First-principles data

optB86b-vdW run on hexagonal tantalum nitride in P6_3/mmc, hexagonal finished: density of states within about 0.2 eV of the Fermi level = 0.165 states/eV per atom, mean Fermi velocity = 4.090 10⁵ m/s
PBE+D3(BJ) run on tetragonal Sr2CuO2I2 in I4/mmm, tetragonal, uniaxial strain ε = -2.4% along [110] (remark: doubtful) finished: density of states within about 0.2 eV of the Fermi level = 0.138 states/eV per atom
optB88-vdW run on trigonal Nb2SSe2Te in P3m1, trigonal, under biaxial strain of +1% in the (0001) plane finished: density of states within about 0.2 eV of the Fermi level = 1.033 states/eV per atom, energy relative to the unstrained cell = 2.500 meV/atom, mean in-plane stress, positive in tension = 1.623 GPa
PW91 run on monoclinic Pt2Ni2GeSi3 in Pm, monoclinic, uniaxial strain ε = +1.5% along [100] finished: density of states within about 0.2 eV of the Fermi level = 0.260 states/eV per atom
DFT-PBE run on tetragonal Sr2RuSnO6 in I4/m, tetragonal, uniaxial strain ε = +3% along [110] finished: density of states within about 0.2 eV of the Fermi level = 0.435 states/eV per atom, spin polarisation near the Fermi level = -99.69 %, largest spin moment on one atom = 1.356 μB
DFT-PBE run on SbVAs2I2 in P-6m2 finished: density of states within about 0.2 eV of the Fermi level = 0.610 states/eV per atom, spin polarisation near the Fermi level = 34.59 %, largest spin moment on one atom = 0.941 μB
rev-vdW-DF2 run on trigonal NbWS2Te2 in P3m1, trigonal finished: density of states within about 0.2 eV of the Fermi level = 0.638 states/eV per atom
DFT-r2SCAN run on rhombohedral NbSiCSn in R3m, rhombohedral, 3 GPa finished: density of states within about 0.2 eV of the Fermi level = 0.676 states/eV per atom
DFT-r2SCAN run on tetragonal WRuN in P4/nmm, tetragonal finished: density of states within about 0.2 eV of the Fermi level = 0.676 states/eV per atom
DFT-PBEsol run on orthorhombic titanium monosilicide in Cmmm, orthorhombic, [001] axis strained by -3%, remaining dimensions unchanged finished: density of states within about 0.2 eV of the Fermi level = 0.537 states/eV per atom, energy relative to the unstrained cell = 12.02 meV/atom, uniaxial stress, positive in tension = -9.007 GPa
DFT-PBEsol run on iridium finished: density of states within about 0.2 eV of the Fermi level = 0.916 states/eV per atom, mean Fermi velocity = 7.904 10⁵ m/s, shear modulus (Hill average) = 244.6 GPa, Young's modulus (Hill average) = 605.9 GPa, elastic constant C11 = 645.6 GPa, elastic constant C12 = 256.4 GPa; vs expt.: shear modulus 220 GPa (298 K), Young's modulus 527 GPa (dynamic), C11 580 GPa (single crystal, 300 K), C12 242 GPa (fcc, 298 K)
optB88-vdW run on 1T-PtSe2 in P-3m1, +1.5% biaxial strain in the (0001) plane, other dimensions held (remark: doubtful: it relaxed to a cell whose proportions differ from the given one's by over 8%) finished: density of states within about 0.2 eV of the Fermi level = 0.186 states/eV per atom, energy relative to the unstrained cell = 6.356 meV/atom, mean in-plane stress, positive in tension = 3.014 GPa
WC run on tetragonal Mg2ScSbO2 in I4/mmm, tetragonal, 4 GPa finished: density of states within about 0.2 eV of the Fermi level = 0.025 states/eV per atom
DFT-PBE run on α-tantalum finished: density of states within about 0.2 eV of the Fermi level = 1.265 states/eV per atom, mean Fermi velocity = 6.303 10⁵ m/s
DFT-PBE run on RuNiCuAl in P4mm, -2% uniaxial strain along [001] finished: density of states within about 0.2 eV of the Fermi level = 0.984 states/eV per atom, mean Fermi velocity = 2.596 10⁵ m/s
DFT-PBEsol run on TiNaTeSe in R3m, at 8 GPa finished: density of states within about 0.2 eV of the Fermi level = 0.621 states/eV per atom, mean Fermi velocity = 3.259 10⁵ m/s
DFT (LDA) run on tetragonal Ca2TiVO6 in P4/mmm, tetragonal finished: density of states within about 0.2 eV of the Fermi level = 0.262 states/eV per atom, spin polarisation near the Fermi level = 26.05 %, largest spin moment on one atom = 0.364 μB
rev-vdW-DF2 run on TiTaAlC in P-3m1, -1.5% biaxial strain in the (0001) plane finished: density of states within about 0.2 eV of the Fermi level = 0.265 states/eV per atom
AM05 run on ThRu2Sn2 in I4/mmm finished: density of states within about 0.2 eV of the Fermi level = 0.496 states/eV per atom
GFN1-xTB (tight binding) run on orthorhombic Si4C3Ge in Pmm2, orthorhombic, 8 GPa finished: density of states within about 0.2 eV of the Fermi level = 0.146 states/eV per atom
DFT-PBE run on hexagonal dihafnium sulfide in P6_3/mmc, hexagonal, 4 GPa (remark: doubtful: the average over energy may be far from the value at the Fermi level itself, and can even change the other way) finished: density of states within about 0.2 eV of the Fermi level = 0.399 states/eV per atom
DFT-r2SCAN run on hexagonal Ta2NbC3 in P-62m, hexagonal finished: density of states within about 0.2 eV of the Fermi level = 0.550 states/eV per atom
DFT-PBEsol run on trigonal LiAg2F6 in P321, trigonal finished: density of states within about 0.2 eV of the Fermi level = 0.450 states/eV per atom
revTPSS run on PdAu3Sn in P3m1, -2.25% biaxial strain in the (0001) plane finished: density of states within about 0.2 eV of the Fermi level = 0.430 states/eV per atom